{"compound": "Nb4GeSe8", "space_group": "F-43m", "method": "PET-OMat-S (machine-learned potential)", "stiffness matrix element C11 [GPa]": 79.35, "stiffness matrix element C12 [GPa]": 42.40, "stiffness matrix element C44 [GPa]": -28.69}
{"compound": "PtMo₄Ta₅", "space_group": "No. 123", "system": "(101) slab, d_slab = 12.6 Å", "method": "DFT-HSE06", "remark": "doubtful: the cells may differ in a second way, such as a distortion that only some of them made, so their differences needn't come from the stated change", "density of states N(E) averaged over approximately EF ± 0.2 eV [states/eV per atom]": 0.499}